Simulation summary

formula, symmetry, system, functional, remark, result
CrMnNaF₆, P321, -, "r2SCAN+U, for its lowest face", -, surface energy 0.54 J m⁻²
Nb₃C₂, Immm, -, r²SCAN, -, volumetric mass density 7.65 g/cm3; signed distance to the hull of all other phases (positive above) 22 meV/atom; cohesive energy 7.53 eV atom⁻¹; density of states at the Fermi energy 0.36 per eV per atom
Nb₃N₂, R3̄c, -, r²SCAN, -, cell volume per atom 12.4 Å³ per atom
TaIn₇Se₂₀, P1, -, r2SCAN+rVV10, -, elastic shear modulus 9 GPa; modulus of elasticity in tension 22 GPa
TaMnIr2, P4/mmm, -, "r2SCAN, from the Fermi surface", -, average plasma frequency ωp 4.14 eV
delafossite CuScO2, R-3m, (01-12) surface, r2SCAN+rVV10, -, surface formation energy 1.03 J m⁻²
Ag₃YTe₃, R3̄, -, r2SCAN+rVV10, -, volumetric mass density 6.94 g/cm3; signed distance to the hull of all other phases (positive above) 12 meV/atom; cohesive energy 3.68 eV atom⁻¹
La9Ni5O19, Fmm2, interstitial Cu, r2SCAN+U, may include the filling of a band, E_bind (single Cu interstitial) 0.37 eV
AgBa₃N, P6₃/mmc, -, r²SCAN, -, cell volume per atom 34.8 Å³ per atom
BiSnSe2Br, C2/m, -, r2SCAN+rVV10, -, magnetic moment per atom 0.00 μ_B/atom
Rh₅Ru₄, I4/mmm, -, r²SCAN, -, elastic shear modulus 188 GPa; modulus of elasticity in tension 468 GPa
Na₃BS₃, C2/c, -, r2SCAN+rVV10, -, magnetic moment per atom 0.00 μ_B/atom
CrMnB3, Cmcm, -, r²SCAN, the magnetic order is undecided, maximum local magnetic moment 2.33 μ_B; Js 0.00 T; absolute DOS spin polarization at EF 0.00 %; energy of the lowest non-ferromagnetic order relative to the ferromagnetic state -40 meV per magnetic atom
K2S3, Cmc21, -, HSE06, -, calculated energy band gap 2.36 eV
Pt₃Ge₂, Pnma, boron interstitial (Bᵢ), r²SCAN, -, E_bind (single B interstitial) -1.38 eV; relaxation volume Ω_rel of an interstitial boron atom 9.3 Å³; change in total magnetic moment of the cell on adding one B atom 0.00 μ_B
MoDySr₂O₆, P2₁/c, -, HSE06, 4f levels left out, calculated energy band gap 1.18 eV